Simulation summary

ordered AlP$_{0.5}$Sb$_{0.5}$ in R3m, at the lattice parameters of Ga$_{2}$PSb; optB86b-vdW; calculated smallest direct gap: 0.416 eV
ordered LiTlS$_{0.5}$Te$_{1.5}$ in C2, (001) biaxial strain, ε = +1%; r²SCAN; calculated smallest direct gap: 0.915 eV
NaBiTi$_{2}$O$_{6}$ in R3; HSE06; calculated smallest direct gap: 4.276 eV [observed: Na0.5Bi0.5TiO3 (alloy, R3c): optical gap = 3.03 eV (ceramic, UV-visible)]
CdIn$_{2}$SnO$_{6}$ in R3; r2SCAN+D3(BJ); calculated smallest direct gap: 1.730 eV
Pb$_{2}$LaNbO$_{6}$ in I4/m, at the lattice parameters of Ba$_{2}$LaNbO$_{6}$; vdW-DF; calculated smallest direct gap: 2.026 eV
ZrTi2Se6 in P-3m1; mBEEF (remark: doubtful: the gap is so narrow that the bands may be crossed or inverted); calculated smallest direct gap: 0.387 eV
LiSnN in P6$_{3}$mc, at the lattice parameters of LiGeN; r²SCAN; calculated smallest direct gap: 1.410 eV
In2BiSbS2 in Cm, -1% uniaxial strain along [010]; vdW-DF3-opt1; calculated smallest direct gap: 0.655 eV
chalcopyrite ZnSiP$_{2}$ in I$\bar{4}$2d, P = 10 GPa; PBEsol; calculated smallest direct gap: 0.940 eV [observed: ZnSiP2 (chalcopyrite, I-42d) at ambient pressure: smallest direct gap = 2.96 eV (298 K, at Gamma)]
Sn$_{6}$S$_{2}$SeTe$_{3}$ in C2/m, at the lattice parameters of Pb$_{6}$S$_{2}$SeTe$_{3}$; mBJ; calculated smallest direct gap: 0.374 eV
CsRbS in R-3m; RS-DDH; calculated smallest direct gap: 4.084 eV
ordered In$_{0.5}$Al$_{0.25}$Ga$_{0.25}$S in Cm, biaxially strained by +1% in the (010) plane, cell otherwise fixed; r2SCAN+SOC; calculated smallest direct gap: 1.833 eV